r²SCAN predicts that Ca1 F6 Rh1 in #148 has an average volume per atom of 14.6 A^3/atom.
r²SCAN gives B2 F6 H2 Mg1 in #1 a heat of formation of -2.48 eV/atom.